Simulation summary

Crystal  Symmetry  System  Theory  Remark  Result
GaSe  P63/mmc  (10-10) surface, 13.1 Å film  DFT-PBE  -  average nearest-neighbour interatomic distance 2.709 Å; film thickness measured between the outermost atomic centers 12.04 Å; minimum nearest-neighbour distance 2.649 Å
In2GaSb2As  Imm2  (100) surface, 8.8 Å film  DFT-PBEsol  -  average nearest-neighbour interatomic distance 2.582 Å; film thickness measured between the outermost atomic centers 7.356 Å; minimum nearest-neighbour distance 2.448 Å
TaN(10-10) surface  P6_3/mmc  7.6 Å thick film  DFT-PBE  -  average nearest-neighbour interatomic distance 2.177 Å; film thickness measured between the outermost atomic centers 6.303 Å; minimum nearest-neighbour distance 2.124 Å
RbZrFeAs2(100) surface  I-4m2  4.2 Å thick film  DFT-PBEsol  -  average nearest-neighbour interatomic distance 2.635 Å; minimum nearest-neighbour distance 2.362 Å
TaWN2(100) surface  Pmn2_1  9.2 Å thick film  DFT-PBEsol  -  average nearest-neighbour interatomic distance 1.970 Å; film thickness measured between the outermost atomic centers 7.929 Å; minimum nearest-neighbour distance 1.895 Å
RuCoNi(010) surface  P2_1/m  3.8 Å thick film  DFT-PBEsol  -  average nearest-neighbour interatomic distance 2.360 Å; film thickness measured between the outermost atomic centers 2.385 Å; minimum nearest-neighbour distance 2.295 Å
eta-AuSn4(001) surface  Ccce  13.0 Å thick film  DFT-PBEsol  -  average nearest-neighbour interatomic distance 2.783 Å; film thickness measured between the outermost atomic centers 11.91 Å; minimum nearest-neighbour distance 2.709 Å
Fe(111) surface  Fm-3m  3.9 Å thick film  DFT-PBEsol  doubtful  average nearest-neighbour interatomic distance 2.277 Å; film thickness measured between the outermost atomic centers 1.804 Å; minimum nearest-neighbour distance 2.277 Å
In2Al3As4Sb(11-20) surface  R3m  4.2 Å thick film  DFT-PBEsol  -  average nearest-neighbour interatomic distance 2.473 Å; film thickness measured between the outermost atomic centers 2.975 Å; minimum nearest-neighbour distance 2.404 Å
Na2CdSi  F-43m  (110) surface, 4.9 Å film  DFT-PBE  -  average nearest-neighbour interatomic distance 2.804 Å; film thickness measured between the outermost atomic centers 3.579 Å; minimum nearest-neighbour distance 2.606 Å
γ-LiFeO2  I41/amd  (001) surface, 6.3 Å film  DFT-PBE  not the ground state  average nearest-neighbour interatomic distance 2.021 Å; film thickness measured between the outermost atomic centers 4.460 Å; minimum nearest-neighbour distance 2.020 Å
FeCo5  P2/m  (001) surface, 6.0 Å film  DFT-PBEsol  -  average nearest-neighbour interatomic distance 2.431 Å; film thickness measured between the outermost atomic centers 3.992 Å; minimum nearest-neighbour distance 2.423 Å